First-principles data

formula & space group & case & theory & remark & result \\
\hline
H-adatom-decorated Ta_Mo in isolated 1L 2H-MoTe$_{2}$ & - & - & r2SCAN+rVV10 & the same atoms are lower as another defect; not checked against measurements & E$_{bind}$ (isolated defects minus complex) for neutral pair from neutral constituents 1.11 eV \\
H-adatom-decorated Re_Mo in isolated 1L 2H-MoS$_{2}$ & - & - & rev-vdW-DF2 & not checked against measurements & E$_{bind}$ (isolated defects minus complex) for neutral pair from neutral constituents 0.90 eV \\
oxygen-for-selenium substitution paired with a neighbouring selenium vacancy within the same selenium sublayer of free-standing 1L 2H-WSe$_{2}$ & - & - & r2SCAN+rVV10 & not checked against measurements & E$_{bind}$ (isolated defects minus complex) for neutral pair from neutral constituents 0.02 eV \\
Al$_{3}$Hf & No. 139 & V_Al–V_Hf complex, D022 structure & r²SCAN & not checked against measurements & E$_{bind}$ (isolated defects minus complex) for Al vacancy and Hf vacancy 0.40 eV \\
PtAl2 & Fm-3m & Pt-Al divacancy & PBEsol & not checked against measurements & E$_{bind}$ (isolated defects minus complex) for Al vacancy and Pt vacancy 0.35 eV \\
Cl on S's site beside Cl on S's site in the same plane in free-standing monolayer 2H-WS2 & - & - & HSE06 & not checked against measurements & E$_{bind}$ (isolated defects minus complex) for neutral pair from neutral constituents 0.29 eV \\
CaSi (calcium monosilicide) & No. 63 & substitutional Ca on the Si sublattice paired with a single Si vacancy & RPBE & not checked against measurements; uses lower magnetic states in which it wasn't relaxed & E$_{bind}$ (isolated defects minus complex) for Si vacancy and Ca on Si's site 1.01 eV \\
Sb on Sn's site beside a vacancy of S in free-standing monolayer 1T-SnS2 & - & - & r2SCAN+rVV10 & not checked against measurements & E$_{bind}$ (isolated defects minus complex) for neutral pair from neutral constituents 0.80 eV \\